At the DFT-HSE06 level, a pair made of an O vacancy and a La dopant on a Hf site in polar orthorhombic HfO2 [Pca21] (charge 0, spin 1/2, on the O site with 3 Hf at a mean 2.10 Å, about C1 symmetry, nucleus: La with 7 O at 2.30 to 2.82 Å, part of the defect, 3.68 Å from the atom with the most spin) (remark: the electron may be partly the host's own) shows a N↑ − N↓ in the atom's Voronoi cell of 0.205 electrons, an integrated s spin density inside the atomic PAW sphere of 0.008 electrons, a p contribution to the site's PAW-sphere spin magnetisation of 0.019 electrons, an integrated d spin density inside the atomic PAW sphere of 0.044 electrons and a f-orbital spin population in the atom's PAW sphere of 0.009 electrons. At the r²SCAN on HSE06 geometries level, interstitial Si in 3C-SiC [F-43m] (3C polytype, charge +3, spin 1/2, about C3v symmetry, nucleus: C with 4 Si at 1.87 to 1.89 Å, 6.45 Å from the atom with the most spin, mean of 6 alike) (remark: the cell is far too small for this state) shows a N↑ − N↓ in the atom's Voronoi cell of 0.003 electrons.